DFT results

We ran transition-state theory on rev-vdW-DF2//r²SCAN+rVV10 on the reaction Hf(NMe2)4 → C8H23HfN4* + H* (by C-H scission; Hf(NMe2)4 = tetrakis(dimethylamido)hafnium) at a full inhibitor layer of 1,3-diisopropylimidazol-2-ylidene (bound by IiPr → C9H15N2* + ½ H2; 1.9 per nm²), less one molecule per cell, on pristine Ru(0001) (in-plane cell area 1.57 nm², pressure of the gas 10 Pa) (remark: not checked against measurements; assumes that the H is carried off; from a constrained structure, not a true saddle; the top may be a constrained point on the way into the layer; with estimated vibrations) and found that its log10(r_net / s⁻¹) per site at 150 °C, competing reactions neglected is 1.1, its log10(r_net / s⁻¹) per site at 250 °C, competing reactions neglected is -0.3 and its log10(r_net / s⁻¹) per site at 350 °C, competing reactions neglected is -1.2. We ran r²SCAN+rVV10 on the reaction O-H* + MoO2Cl2 → O-MoO2Cl* + HCl at a full inhibitor layer of (dimethylamino)dimethyl(3,3,3-trifluoropropyl)silane (bound by SiMe2(C2H4CF3)(NMe2) + H* → SiC5H10F3* + C2H7N; 2.1 per nm²), less one molecule per cell, on a-SiO2 slab with 4.1 surface OH per nm² (1.45 nm² surface unit cell) (remark: one patch of a glass that a learned potential made; the slab has a lower form) and found that its Bader atomic charge of the Mo atom taking part in the reaction, at the transition state is 2.58 e and its Bader atomic charge of the Cl atom taking part in the reaction, at the transition state is -0.59 e. When the reaction O-H* + HfCp(OMe)3 → O-Hf(OMe)3* + CpH (HfCp(OMe)3 = (cyclopentadienyl)trimethoxohafnium) at a full inhibitor layer of butanethiol (bound by BuSH + OH* → C4H9S* + H2O; 3.3 per nm²), less one molecule per cell, on a-HfO2 slab with 6.7 surface OH per nm² (in-plane cell area 1.19 nm², pressure of the gas 10 Pa) is calculated with transition-state theory on rev-vdW-DF2//r²SCAN+rVV10 (remark: not checked against measurements; one patch of a glass that a learned potential made; with estimated vibrations), the log k (base 10, k in s⁻¹) for the surface reaction from the adsorbed state at 250 °C is -1.6. We ran transition-state theory on r²SCAN+rVV10 on the reaction W(CO)6 → W(CO)5* + CO* at a full inhibitor layer of aniline (bound by aniline → C6H6N* + ½ H2; 2.7 per nm²), less one molecule per cell, on pristine W(110) (in-plane cell area 1.48 nm², pressure of the gas 10 Pa) (remark: not checked against measurements; from a constrained structure, not a true saddle; the top may be a constrained point on the way into the layer; with estimated vibrations) and found that its Arrhenius activation energy at 250 °C, relative to the adsorbed state is 0.37 eV, its log10 of the prefactor of the reaction from the adsorbed state in s⁻¹ at 250 °C is 16.4, its log k (base 10, k in s⁻¹) for the surface reaction from the adsorbed state at 250 °C is 12.9 and its base-10 logarithm of the reactive sticking coefficient, 250 °C is -1.1. We ran HSE06-D3(BJ)//r²SCAN+rVV10 on the reaction Ru(EtCp)2 → C14H17Ru* + H* (by C-H scission; Ru(EtCp)2 = bis(ethylcyclopentadienyl)ruthenium) at a full inhibitor layer of acetic acid (bound by AcOH + OH* → C2H3O2* + H2O; 4.1 per nm²) on amorphous MoO3 with 4.1 OH per nm² (a model of molybdenum's native oxide) (1.46 nm² cell) (remark: not checked against measurements; a structure isn't fully relaxed; its electronic state is in doubt; one patch of a glass that a learned potential made; other bonds change too; the reference layer relaxed to a lower form) and found that its reaction barrier from the adsorbed state is 0.53 eV. We ran transition-state theory on rev-vdW-DF2//r²SCAN+rVV10 on the reaction [C6H5N]H* + LaCp3 → [C6H5N]La(C5H5)2* + CpH (LaCp3 = tris(cyclopentadienyl)lanthanum) at a full inhibitor layer of aniline (bound by aniline → C6H6N* + ½ H2; 4.5 per nm²), less one molecule per cell, on bare TiN(100) (1.78 nm² cell, gas at 10 Pa) (remark: not checked against measurements; from a constrained structure, not a true saddle; the final products' energy is unknown; with estimated vibrations) and found that its log10(r_net / s⁻¹) per site at 150 °C, competing reactions neglected is -26.4, its log10(r_net / s⁻¹) per site at 250 °C, competing reactions neglected is -21.6 and its log10(r_net / s⁻¹) per site at 350 °C, competing reactions neglected is -18.2. We ran rev-vdW-DF2//r²SCAN+rVV10 on the reaction Ru(tmm)(CO)3 → Ru(tmm)(CO)2* + CO (Ru(tmm)(CO)3 = tricarbonyl(trimethylenemethane)ruthenium) at a full inhibitor layer of 1,2-ethanedithiol (bound by ethanedithiol + NH2* → C2H5S2* + NH3; 3.4 per nm²), less one molecule per cell, on amorphous Si3N4 with 4.3×10¹⁴ cm⁻² NH2 and 4.3×10¹⁴ cm⁻² NH (1.16 nm² surface unit cell) (remark: not checked against measurements; an unconfirmed saddle; its edge-sharing tetrahedra may be unusually reactive; one patch of a glass that a learned potential made; the reference layer relaxed to a lower form; the slab has a lower form) and found that its saddle-point energy relative to the isolated reactants is 1.45 eV and its ΔE‡ shift of the TS level by the inhibitor (inhibited − uninhibited, best site on each) is 0.46 eV. We ran r²SCAN+rVV10 on the reaction C4H11O3Si* → C4H9* + H2O3Si* at a full inhibitor layer of butyltrihydroxysilane (bound by Si(nBu)(OH)3 → SiC4H11O3* + ½ H2; 5.4 per nm²) on bare Cu(111) (1.48 nm² cell) (remark: this method missed its lab check on layers' densities and losses; the reference surface relaxed to a lower form) and found that its reaction barrier is 2.95 eV. When the reaction MoCl5 → MoCl4* + Cl* at a full inhibitor layer of butylphosphonic acid (bound by BuPO3H2 → PC4H10O3* + ½ H2; 5.2 per nm²), less one molecule per cell, on bare TaN(100), cubic phase, distorted (1.54 nm² surface unit cell) is calculated with rev-vdW-DF2//r²SCAN+rVV10 (remark: not checked against measurements; its electronic state is in doubt; the ideal slab's distortion is peculiar to this cell; the reference layer relaxed to a lower form; the top may be a constrained point on the way into the layer), the saddle-point energy relative to the isolated reactants is -0.60 eV and the ΔE‡ shift of the TS level by the inhibitor (inhibited − uninhibited, best site on each) is 5.98 eV. When the reaction Ru(EtCp)2 → C14H17Ru* + H* (by C-H scission, and then H2O leaves to the gas; Ru(EtCp)2 = bis(ethylcyclopentadienyl)ruthenium) at a full inhibitor layer of 3-hexyne (bound by hexyne + H* → C6H11*; 2.8 per nm²) on model native oxide of Cu: Cu2O(100), bridging OH coverage 5.6 per nm² (in-plane cell area 1.43 nm², pressure of the gas 10 Pa) is calculated with transition-state theory on HSE06-D3(BJ)//r²SCAN+rVV10 (remark: not checked against measurements; from a constrained structure, not a true saddle; the highest top is that of the by-product's leaving; with estimated vibrations), the log10(r_net / s⁻¹) per site at 150 °C, competing reactions neglected is -23.2, the log10(r_net / s⁻¹) per site at 250 °C, competing reactions neglected is -18.9 and the log10(r_net / s⁻¹) per site at 350 °C, competing reactions neglected is -15.9. When the reaction O-H* + InCp → O-In* + CpH (InCp = (cyclopentadienyl)indium) at a full inhibitor layer of aniline (bound by aniline + OH* → C6H6N* + H2O; 4.5 per nm²), less one molecule per cell, on a-Al2O3 slab with 7.2 surface OH per nm² (in-plane cell area 1.11 nm², pressure of the gas 10 Pa) is calculated with transition-state theory on ωB97M-V//r²SCAN+rVV10 (remark: not checked against measurements; one patch of a glass that a learned potential made; the slab has a lower form; with estimated vibrations), the Arrhenius activation energy at 250 °C, relative to the adsorbed state is 0.86 eV, the log k (base 10, k in s⁻¹) for the surface reaction from the adsorbed state at 250 °C is 4.1, the log10 of the back-reaction rate constant in s⁻¹ at 250 °C is 0.0 and the base-10 logarithm of the reactive sticking coefficient, 250 °C is -8.4. When the reaction AlCl3 → AlCl2* + Cl* at a full inhibitor layer of aniline (bound by aniline → C6H6N* + ½ H2; 2.6 per nm²) on bare Mo(110) (1.54 nm² cell) is calculated with optB88-vdW//r²SCAN+rVV10 (remark: not checked against measurements; the inhibitors move aside, over an unknown barrier), the saddle-point energy relative to the isolated reactants is 0.18 eV, the reaction barrier from the adsorbed state is 1.96 eV, the ΔE‡ shift of the TS level by the inhibitor (inhibited − uninhibited, best site on each) is 2.59 eV and the reaction energy from the separated reactants to the adsorbed products is -0.47 eV. We ran HSE06-D3(BJ)//r²SCAN+rVV10 on the reaction Ru(tmm)(CO)3 → Ru(tmm)(CO)2* + CO (Ru(tmm)(CO)3 = tricarbonyl(trimethylenemethane)ruthenium) at a full inhibitor layer of (dimethylamino)trimethylsilane (bound by SiMe3(NMe2) + H* → SiC3H9* + C2H7N; 3.3 per nm²) on OH/H-terminated Si0.5Ge0.5(100) (Si-OH and Ge-H on every dimer, alternating from side to side along the row) (1.22 nm² surface unit cell) (remark: not checked against measurements; from a constrained structure, not a true saddle; one random arrangement of the alloy) and found that its saddle-point energy relative to the isolated reactants is 5.89 eV, its reaction barrier from the adsorbed state is 6.37 eV and its ΔE‡ shift of the TS level by the inhibitor (inhibited − uninhibited, best site on each) is 4.85 eV. When the reaction O-[C5H13O2Si]* + MoCl5 → O-MoCl4* + [C5H13O2Si]Cl at a full inhibitor layer of trimethoxy(propyl)silane (bound by Si(nPr)(OMe)3 + H* → SiC5H13O2* + CH4O; 1.6 per nm²), less one molecule per cell, on amorphous Ta2O5 with 4.7 OH per nm² (1.27 nm² cell, gas at 10 Pa) is calculated with transition-state theory on HSE06-D3(BJ)//r²SCAN+rVV10 (remark: not checked against measurements; a higher saddle may lie on the way; from a constrained structure, not a true saddle; one patch of a glass that a learned potential made; the slab has a lower form; with estimated vibrations), the log k (base 10, k in s⁻¹) for the surface reaction from the adsorbed state at 400 °C is -10.6.